1. SnSi2Ge3 (No. 156): PET-OMAD-S (machine-learned potential) formation enthalpy 0.07 eV atom⁻¹
2. orthorhombic argentic fluoride, isolated sheet, 1 layer: LDA electronic density of states near the Fermi level (within about 0.2 eV) 0.815 states/eV per atom
3. rhombohedral aluminium trifluoride, (10-10) facet, 7.1 Å film: PBE conduction band minimum below the vacuum level 3.71 eV
4. Li2O (dilithium oxide) (No. 225), Pb at the Li position, 1 in 16: PBEsol length of lattice vector a 4.842 Å, mean dopant–neighbour distance over the 4 closest atoms 2.339 Å, atomic volume change ΔΩ/Ω_0 17.75 %